Simulation summary

CaLa₂Se₄ (Fd3̄m), on the lattice of SrLa2Se4
functional: r2SCAN meta-GGA
mean nearest-neighbour distance: 2.969 Å
average nearest-neighbor distance at the 4-coordinate Ca site: 2.935 Å